Computed values

[TASK on r2SCAN geometries] heavily doped SiGe (F-43m) with 3.12% substitution of Si by Al ([Al] = 7.3×10²⁰ cm⁻³), ordered alloy, periodic array of neutral dopants, at the undoped r2SCAN lattice, no spin-orbit coupling (remark: the same calculation in HSE06 missed its lab check): theoretical change in the band gap (undoped host with as many holes in jellium) = 0.018 eV, optical effective mass (undoped host with as many holes in jellium) = 0.294 m_e, unscreened plasma energy (undoped host with as many holes in jellium) = 1.85 eV
[optB88-vdW//rev-vdW-DF2] surface reaction SiHN(CH3)2_ads → N(CH3)2_ads + SiH_ads on tetragonal MoSi2(112), Si termination (remark: the same calculation in rev-vdW-DF2 missed its lab check; the surface itself rearranges): activation barrier from the adsorbed reactant = 0.06 eV
[DFT-PBEsol] monoclinic (P21/c) Hf0.5Zr0.5O2 with Y on 3.12% of the cation sites and H on 1.56% of the anion sites, stress-free, one quasi-random Zr16Hf15YO63H cell (remark: not checked against measurements): mean optical permittivity = 5.11
[CCSD(T)//ωB97X-D3(BJ)] gaseous SnH3Cl, name: chlorotrihydridotin (remark: not checked against measurements): vertical ionization energy = 11.14 eV, adiabatic ionization energy = 10.74 eV, adiabatic electron affinity = 0.50 eV, anion vertical detachment energy = 2.12 eV